Computed values

Formula & Space group & System & Functional & Remark & Result \\
\hline
bare Ir(111) & - & C atom (bonded to 3 H and C) of intact adsorbed acetic acid, coverage 0.98 per nm² & r2SCAN on r2SCAN+rVV10 geometries & - & initial-state Bader charge of C (no core hole) 0.01 e \\
HfO2 & Pca21 & Al on Hf's site next to interstitial H, charge -2, C1 symmetry, local vibrational mode: the 3rd highest of 3 & DFT (r2SCAN) & - & kinetic energy distribution (KED) fraction for the H atom in the defect 0.94; fraction of the mode's kinetic energy on one O atom 2.27 Å from the defect H atom 0.03 \\
α-quartz silica & - & Ga_Si, charge 0, spin 1/2, about C1 symmetry, nucleus: O with 1 Si at 1.60 Å and 1 Ga at 1.77 Å, 2.79 Å from the atom with the most spin & hybrid DFT (HSE06) & HSE06, which gave the structure, may spread the hole too far & ¹⁷O A_iso -8.56 MHz; uniaxial hyperfine constant b of the oxygen-17 nucleus (A∥ = a + 2b) -7.63 MHz; ¹⁷O CQ -4.92 MHz; EFG asymmetry parameter η 0.27; Voronoi spin population of the atom 0.042 electrons; site-projected net spin of s character (PAW sphere) 0.001 electrons \\
gas-phase dissociation SiCpMe → SiCp + CH3 & - & - & CCSD(T)//ωB97X-D3(BJ) & not checked against measurements & bond dissociation energy D_0 2.95 eV \\
Co interstitial impurity inside a free-standing octahedral (1T) SnS2 monolayer & - & - & hybrid DFT (HSE06) & the same atoms are lower as another defect; such sites, shapes and spins missed their lab check & total spin moment, charge state -1 2 μB; Co–S bond length to the nearest neighbor (q = -1) 2.25 Å; Bader partial charge on the Co atom, cell charge -1 0.53 e \\
cubic aluminum antimonide & - & W_i, at the chemical-potential limit giving the lowest formation energy, Δμ(W) = 0 eV (elemental reference) & r2SCAN+rVV10 with HSE06 band edges & a lower state may be missing; not checked against measurements & defect formation energy of the +2 charge state for EF at the valence band edge 3.20 eV; defect formation energy of the +1 charge state for EF at the valence band edge 3.41 eV; defect formation energy of the 0 charge state for EF at the valence band edge 4.05 eV; defect formation energy of the -1 charge state for EF at the valence band edge 5.79 eV; defect formation energy of the -2 charge state for EF at the valence band edge 7.88 eV; formation energy with the Fermi level at midgap 4.05 eV \\
otherwise clean Si(001)-2×1, with its top layer of Ge & - & reaction PH2* → PH* + H* (decomposition of an adsorbed fragment; the group's H moves to a surface Ge atom that is two bonds from its site, and its P atom bonds to a surface Ge atom that is two bonds from its site) at the two atoms of one dimer (Ge-PH2 and Ge-H), 2.36 nm² cell & RPBE//r2SCAN+rVV10 & not checked against measurements; a state with two lone dangling bonds may have a lower, spin-polarized form & ΔrE 0.73 eV \\
NO adsorption complex on clean Ta(110) & - & coverage 0.81 per nm², reacted: split into N (on Ta) and O (on Ta), 1 N-O bond opened & rev-vdW-DF2 & the same calculation in r2SCAN+rVV10 missed its lab check; other products may be lower & adsorption energy with surface reaction, referenced to the gas-phase molecule (exothermic negative) -9.16 eV \\
bare InP(110) surface & - & reaction Mg (adatom) + In (top layer) → Mg (top layer) + In (adatom) (an adatom's exchange into the top layer), 1.47 nm² surface cell & r2SCAN+rVV10 & its electronic state is in doubt & ZPVE correction to the activation barrier -0.01 eV \\
reaction ClCN(g) + e⁻ → CN(g) + Cl⁻(g) & - & parent molecule: cyanogen chloride & ωB97M-V//ωB97X-D3(BJ) & not checked against measurements & thermodynamic threshold (T = 0 K) 1.05 eV \\
one additional B atom incorporated in an amorphous Ta2N matrix & - & mean of the per-cell values & r2SCAN on a learned potential's geometries & a learned potential made the glass; too high, as those sites weren't relaxed in DFT & median energy of its other sites above the most stable 2.65 eV \\
β-Si3N4(0001) with 6.0 NH2 and 6.0 NH per nm², after adsorbing 4.0 HF per nm² & - & 1.50 nm² cell & RPBE//r2SCAN+rVV10 & - & ΔE_vac vs. the unmodified surface (referenced to the potential deep in the slab) 0.68 eV \\